Compound; Space group; Case; Method; Remark; Principal ²⁷Al hyperfine value (smallest in size) [MHz]; Principal ²⁷Al hyperfine value (middle in size) [MHz]; Principal ²⁷Al hyperfine value (largest in size) [MHz]
alpha-Al2O3; R-3c, No. 167; Y_{Al}–C_{O} complex, charge -1, spin 1/2, about C1 symmetry, nucleus: Al with 5 O at 1.88 to 2.07 Å and 1 C at 1.89 Å, 1.89 Å from the atom with the most spin; HSE06; the isotropic part lacks core polarization; -41.8; -44.7; -45.7